At the r2SCAN ΔSCF on r2SCAN+rVV10 geometries level, a surface Hf atom (bonded to 4 O and 2 F, and to F of the adsorbate; 1.1 Å below the adsorbate-free surface's top heavy atom) beside intact adsorbed CF4 on F-terminated monoclinic HfO2(001) (7.6 bridging F/nm²) (surface coverage 0.95 nm⁻²) (remark: its lab check passed, but had no case like this; one of several forms of this termination; the surface is metastable, as it has a lower form; less sure for a transition metal in a compound) shows a Hf 4f7/2 binding energy shift relative to the substrate peak of 0.23 eV, an initial-state part of BE(Hf 4f7/2) − BE(substrate Hf 4f7/2) of -0.10 eV and a final-state component of the Hf 4f7/2 CLS (referenced to the substrate line) of 0.33 eV.